First-principles data

When CrGeRuO6 (space group P42nm) is calculated with r2SCAN+U, the average QTAIM atomic volume of Cr is 7.4 Å³, the average QTAIM atomic volume of Ge is 6.0 Å³, the average QTAIM atomic volume of Ru is 9.9 Å³ and the average QTAIM atomic volume of O is 11.1 Å³.
We ran r2SCAN+U on Sr3Ca5Mn8O23 (space group Pm, No. 6) and found that its average QTAIM atomic volume of Sr is 15.0 Å³, its average QTAIM atomic volume of Ca is 11.3 Å³, its average QTAIM atomic volume of Mn is 7.2 Å³ and its average QTAIM atomic volume of O is 11.9 Å³.
When Y6RuIn2 (space group Pmm2) is calculated with r²SCAN, the average QTAIM atomic volume of Y is 20.5 Å³, the average QTAIM atomic volume of Ru is 40.3 Å³ and the average QTAIM atomic volume of In is 43.8 Å³.
We ran r²SCAN on CaMgSn (space group P-62m, No. 189) and found that its average QTAIM atomic volume of Ca is 15.7 Å³, its average QTAIM atomic volume of Mg is 9.1 Å³ and its average QTAIM atomic volume of Sn is 55.4 Å³.
When Mg2In3Sn2 (space group P-1, No. 2) is calculated with r²SCAN, the average QTAIM atomic volume of Mg is 8.7 Å³, the average QTAIM atomic volume of In is 29.2 Å³ and the average QTAIM atomic volume of Sn is 34.3 Å³.
When Am2CrGa6 (space group Fm-3m, No. 225) is calculated with r²SCAN, the average QTAIM atomic volume of Am is 21.9 Å³, the average QTAIM atomic volume of Cr is 14.3 Å³ and the average QTAIM atomic volume of Ga is 19.8 Å³.
When Zn9Ga2Al (space group P4/mmm, No. 123) is calculated with r²SCAN, the average QTAIM atomic volume of Zn is 14.9 Å³, the average QTAIM atomic volume of Ga is 16.6 Å³ and the average QTAIM atomic volume of Al is 12.7 Å³.
We ran r²SCAN on TiTa3Mn2 (space group P4/mmm, No. 123) and found that its average QTAIM atomic volume of Ti is 11.3 Å³, its average QTAIM atomic volume of Ta is 17.3 Å³ and its average QTAIM atomic volume of Mn is 14.0 Å³.